Computed values

Q: What does PBEsol ΔSCF on r²SCAN+rVV10 geometries give for an O atom (in C8H21HfN2O2; bonded to C and Hf) of the adsorbed product of the step O-Hf(NEtMe)3* + glycol → O-Hf(NEtMe)2(OCH2CH2OH)* + HNEtMe (earlier: Hf(NEtMe)4 binds at O-H and loses NEtMe as HNEtMe) on low-cristobalite SiO2 (101) facet terminated by single silanols at 4.9/nm² (adsorbed at an areal density of 0.61/nm²) (remark: not checked against measurements; the product may have lower forms)?
A: The core-level O 1s binding-energy shift (relative to O bonded to H and C in gaseous glycol, the mean over its unlike such atoms) is -1.90 eV.

Task: estimate the DFT-r2SCAN result for Ag_{i} migration in 4H-SiC (path: the lowest for long-range travel within one plane, charge +1) (remark: a rival form or path lies close; not checked against measurements).
Answer: migration volume (positive if pressure raises the barrier) 1.6 Å³, slope of the migration barrier with tensile biaxial strain in the (001) plane 62 meV/%, slope of the migration barrier with tensile strain under uniaxial stress along [100] (minimum over orientations) 13 meV/% and slope of the migration barrier with tensile strain under uniaxial stress along [100] (maximum over orientations) 49 meV/%

Q: What does harmonic transition-state theory on optB88-vdW//rev-vdW-DF2 give for the surface reaction IrCl(CO)3(ads) + SiCl3(ads) → Ir(CO)3(ads) + SiCl4(ads) on Si-terminated IrSi(011) (lattice parameters b < a < c) (remark: the same calculation in rev-vdW-DF2 missed its lab check on barriers; the surface itself rearranges; only an estimate, as no saddle converged)?
A: The log10 of the forward rate constant in s⁻¹ (200 °C, per site at unit coverages) is -5.3, the log10 of the forward rate constant in s⁻¹ (300 °C, per site at unit coverages) is -2.1, the log10 of the forward rate constant in s⁻¹ (400 °C, per site at unit coverages) is 0.2 and the log10 of the backward rate constant in s⁻¹ (300 °C, per site at unit coverages) is 6.3.

Task: estimate the ωB97M(2) with measured sublimation enthalpies and rev-vdW-DF2's formation energy of the solid result for the reaction 3 RhCp(CO)2(g) + 4 SiH4(g) → Rh3Si4(s) + 3 CpH(g) + 6 CO(g) + 13/2 H2(g) (remark: the same calculation in ωB97M-V missed its lab check).
Answer: reaction enthalpy at 298 K -2.53 eV

Task: estimate the DFT-r2SCAN result for L10 PdCd (remark: not checked against measurements).
Answer: ballistic conductance per area (across the (001) plane) 0.814 ×10¹⁵ S/m², ballistic conductance per area (across the (100) plane) 0.608 ×10¹⁵ S/m², ballistic conductance per area (across the (110) plane) 0.519 ×10¹⁵ S/m², ballistic conductance per area (across the (101) plane) 0.636 ×10¹⁵ S/m², ballistic conductance per area (across the (111) plane) 0.613 ×10¹⁵ S/m² and ballistic conductance per area (mean over all planes) 0.636 ×10¹⁵ S/m²

Q: What does scalar-relativistic PBE0 give for the oxygen–niobium neutral-atom pair in isolation (energy: CM frame, scattering: classical, potential: repulsive part, state: lowest found) (remark: not checked against measurements)?
A: The momentum-transfer cross section (at 100 eV) is 2.50 Å², the momentum-transfer cross section (at 300 eV) is 1.58 Å², the momentum-transfer cross section (at 1000 eV) is 0.792 Å² and the momentum-transfer cross section (at 3000 eV) is 0.355 Å².

Task: estimate the dielectric-dependent range-separated hybrid r²SCAN result for a V_Mo substitution paired with a neighbouring Te vacancy in unsupported monolayer 2H-MoTe2.
Answer: highest stable charge 1 e and lowest stable charge -2 e

Task: estimate the r²SCAN on r²SCAN+rVV10 geometries result for a surface Rh atom (bonded to 9 Rh, and to Zn of the adsorbate; level with the adsorbate-free surface's top heavy atom; one of 3 alike) beside reacted ZnEt2 (split into C2H5Zn (on Rh) and C2H5 (on Rh)) on adsorbate-free Rh (111) facet (adsorbed at an areal density of 1.01/nm²) (remark: other products may be lower).
Answer: Bader charge of Rh (ground state) -0.14 e and Bader charge of Rh (with the core hole, counting its charge) -0.24 e